Task: estimate the ωB97M-V/SMD//B3LYP-D4 result for TS3 (aqueous Ge–Sn cleavage by HF₂⁻, GeH₃-SnH₃ cluster model of GeSn) (3 further explicit waters, etchant at 1 mol/L, direct path with no adduct; at this point: H transfer).
Answer: IAO partial charge of the central Ge 0.85 e and leaving-tin IAO charge 0.10 e